Computed values

transition-state theory on rev-vdW-DF2//r2SCAN+rVV10 predicts that the reaction O-H* + Ru(EtCp)2 → O-Ru(EtCp)* + EtCpH (Ru(EtCp)2 = bis(ethylcyclopentadienyl)ruthenium) at a full inhibitor layer of benzoic acid (bound by PhCOOH + OH* → C7H5O2* + H2O; 3.4 per nm²) on amorphous SiO<sub>2</sub> film surface with an areal OH density of 4.1/nm² (in-plane cell area 1.45 nm², pressure of the gas 10 Pa) (remark: not checked against measurements; from a constrained structure, not a true saddle; one patch of a glass that a learned potential made; the slab has a lower form; with estimated vibrations) has a log10 of the first-order rate constant for reaction of the adsorbed species, in s⁻¹, at 250 °C of -56.1. transition-state theory on r2SCAN+rVV10 predicts that the reaction HfCl4 → HfCl4* (between the inhibitors) at a full inhibitor layer of pinacolborane (bound by HBpin + H* → BC6H12O2* + H2; 3.3 per nm²), less one molecule per cell, on amorphous HfO2 with 6.7 OH per nm² (1.19 nm² cell, gas at 10 Pa) (remark: not checked against measurements; from a constrained structure, not a true saddle; one patch of a glass that a learned potential made; the product can fall back, so it assumes a further step that takes 1 s; the top may be a constrained point on the way into the layer; with estimated vibrations) has a log10 of the net rate per site in s⁻¹ at 150 °C, ignoring competing reactions of 4.2, a log10 of the net rate per site in s⁻¹ at 250 °C, ignoring competing reactions of 3.6 and a log10 of the net rate per site in s⁻¹ at 350 °C, ignoring competing reactions of 1.0.